{"compound": "Fe5Pt3", "space_group": "Cmmm, #65", "method": "GGA-PBEsol", "average DOS within approximately ±0.4 eV of the Fermi level [states/eV per atom]": 1.020, "spin polarization near the Fermi level [%]": -30.55, "largest local magnetic moment (spin contribution) [μB]": 2.774}
{"compound": "VAu8 (001) surface", "space_group": "I4/mmm, #139", "system": "4.0 Å thick layer", "method": "HSE12s", "remark": "not the ground state", "WF [eV]": 4.93}
{"compound": "Zn2Si2P3As", "space_group": "C2", "system": "Te substituting for As, 1 in 4", "method": "mBJ", "calculated widest DOS gap near the Fermi level EF [eV]": 1.595, "calculated HOMO-LUMO gap [eV]": 0.000}
{"compound": "Pd5Ag (010) surface", "space_group": "Cmmm, #65", "system": "17.6 Å thick layer", "method": "GGA-PBEsol", "surface energy [J m⁻²]": 1.92}
{"compound": "PtPd3Te5Se3", "space_group": "P1, #1", "method": "rev-vdW-DF2", "average DOS within approximately ±0.4 eV of the Fermi level [states/eV per atom]": 0.461, "mixing energy relative to PtPd3Te8 and PtPd3Se8 in the C2/m structure [meV atom⁻¹]": 7.945}
{"compound": "La2InGe", "space_group": "Amm2", "method": "PET-OMat-S (machine-learned potential)", "arithmetic mean of the Voigt and Reuss shear moduli [GPa]": 26.35, "modulus of elasticity (Hill average) [GPa]": 67.39, "Poisson's ratio νH in the Hill approximation": 0.279, "longitudinal wave velocity of the polycrystalline aggregate [km/s]": 3.656, "S-wave velocity of the polycrystalline material [km/s]": 2.024, "Debye temperature from elastic wave velocities [K]": 216.0}
{"compound": "La2Au2Al (100) surface", "space_group": "P4/mbm, #127", "system": "11.8 Å thick layer", "method": "HSE", "WF [eV]": 2.55}
{"compound": "TiNb2Ru4Al", "space_group": "R-3m, #166", "system": "neutral vacancy on the ruthenium sublattice (next to 3 Al, 4 Nb and 1 Ti), 32-atom host supercell", "method": "r²SCAN", "average DOS within approximately ±0.4 eV of the Fermi level [states/eV per atom]": 0.342}
{"compound": "GeO", "system": "arsenic replacing oxygen in a sheet, x_As = 25%", "method": "r2SCAN+SOC", "remark": "doubtful", "WF [eV]": 4.05}
{"compound": "La5Si3O", "space_group": "P63/mcm", "system": "Cl substituting for O, 1 in 4", "method": "r²SCAN", "a [Å]": 8.965, "c-axis length [Å]": 6.851, "⟨d⟩ from the doped site to its 6 NNs [Å]": 2.943, "change in cell volume per atom [%]": 2.306}
{"compound": "BeGeN2 (110) surface", "space_group": "I-42d, #122", "system": "8.9 Å thick layer", "method": "r²SCAN", "surface energy [J m⁻²]": 2.32}
{"compound": "Ni5SnGe", "space_group": "P4/mmm, #123", "system": "arsenic replacing germanium, substitution level 1/4", "method": "GGA-PBEsol", "remark": "doubtful: the average over energy may be far from the value at the Fermi level itself, and can even change the other way", "average DOS within approximately ±0.4 eV of the Fermi level [states/eV per atom]": 0.419}
{"compound": "Hf3TiSe4Te4", "space_group": "P3m1", "system": "As substituting for Se (site 3 of 4), 1 in 12", "method": "r2SCAN+D3(BJ)", "a [Å]": 3.795, "c-axis length [Å]": 25.90, "⟨d⟩ from the doped site to its 3 NNs [Å]": 2.596, "change in cell volume per atom [%]": -0.453}
{"compound": "BaAuGe", "space_group": "P63/mmc, #194", "system": "indium replacing gold, substitution level 1/8", "method": "MACE-MPA-0 (machine-learned potential)", "energy of substitution [eV]": 0.32}
{"compound": "Ga5Al2Sb7", "space_group": "I-4m2", "system": "As substituting for Sb (site 4 of 4), 1 in 14", "method": "r²SCAN", "a [Å]": 4.329, "c-axis length [Å]": 42.68, "⟨d⟩ from the doped site to its 4 NNs [Å]": 2.514, "change in cell volume per atom [%]": -1.593}
{"compound": "Cd2GeSe4 (101) surface", "space_group": "I-42m, #121", "system": "15.7 Å thick layer", "method": "GGA-PBEsol", "E_vac − E_CBM [eV]": 4.42}
{"compound": "Mg3Sc4Ru", "space_group": "P4/mmm, #123", "method": "r²SCAN", "formation enthalpy [eV atom⁻¹]": -0.24}
{"compound": "SrYZn2Ga2", "space_group": "C2/m", "system": "Ta substituting for Sr, 1 in 4", "method": "r2SCAN+SOC", "energy of substitution [eV]": 3.35}
{"compound": "Ge6SnSe8", "space_group": "R-3", "system": "sheet, 1 layer", "method": "rVV10", "electron effective mass [m₀]": 0.44}
{"compound": "Hf2IrSi2 (100) surface", "space_group": "P4/mbm, #127", "system": "12.4 Å thick layer", "method": "r²SCAN", "surface energy [J m⁻²]": 2.15}
{"compound": "Ti2Nb6GaB7", "space_group": "Cm, #8", "system": "dopants on mutually distant sites", "method": "HSE", "remark": "doubtful: it includes the strain energy of another functional's geometry", "pair binding energy (negative = bound) [eV]": 0.006}
{"compound": "InGaSeTe", "space_group": "P63mc, #186", "system": "nanosheet, layer count 1", "method": "PET-MAD-S 1.6+D3(BJ) (machine-learned potential)", "cleavage energy Ecl [J m⁻²]": 0.29}
{"compound": "CuCo3Ni2S8", "space_group": "R3m", "system": "Cd substituting for Ni (4-fold site), 1 in 4", "method": "GGA-PBEsol", "energy of substitution [eV]": 0.72}
{"compound": "KAgF4", "space_group": "I4/mcm", "method": "HSE", "calculated widest DOS gap near the Fermi level EF [eV]": 4.088, "calculated HOMO-LUMO gap [eV]": 4.088}